Calculated properties

| Compound | Space group | Case | Theory | Remark | Result |
|---|---|---|---|---|---|
| quartz-type GeO2 | - | substitutional vanadium on the germanium site, site fraction 1/9 | mBEEF | doubtful: it includes the strain energy of another functional's geometry | energy of substitution -1.60 eV |
| MgLaAgIn(1 1 0) surface | F-43m | 5.1 Å thick film | HSE06 | doubtful: it includes the strain energy of another functional's geometry | surface energy σ 0.83 J m⁻² |